First-principles data

When tungsten carbide (P-6m2, no. 187) (structure type WC, tensile axis ∥ [10-11], other σij = 0) is calculated with DFT-r2SCAN, the stiffness of the softest long-wavelength acoustic mode at a tensile strain of 10% is 96.7 GPa.
When beryllium (P63/mmc, no. 194) (tensile loading in the [10-10] direction, uniaxial stress state) is calculated with DFT-r2SCAN, the stiffness of the softest long-wavelength acoustic mode at a tensile strain of 17.5% is 11.1 GPa.
When ruthenium monosilicide (Pm-3m, no. 221) (tensile loading in the [221] direction, uniaxial stress state) is calculated with DFT-r2SCAN, the stiffness of the softest long-wavelength acoustic mode at a tensile strain of 5% is 70.8 GPa.
When TaSi2 (P6222) (C40 structure, in shear on (0001) along [01-10], other stresses relaxed) is calculated with DFT-r2SCAN, the minimum acoustic wave modulus ρv_min² (17.5% shear strain) is 54.3 GPa.
We ran DFT-r2SCAN on Ru (Fm-3m) (under a constant hydrostatic tension of 2 GPa, in shear on (111) along [11-2], other stresses relaxed, stress and strain counted from the hydrostatic state) and found that its minimum acoustic wave modulus ρv_min² (7% shear strain) is 128.2 GPa.
When gallium(III) phosphide (F-43m, no. 216) ((111)[-1-12] shear loading, all other σij = 0) is calculated with DFT-r2SCAN, the minimum acoustic wave modulus ρv_min² (28% shear strain) is 5.8 GPa.
When gallium antimonide (F-43m, no. 216) ((111)[11-2] shear loading, all other σij = 0) is calculated with DFT-r2SCAN, the minimum acoustic wave modulus ρv_min² (24.5% shear strain) is 4.6 GPa.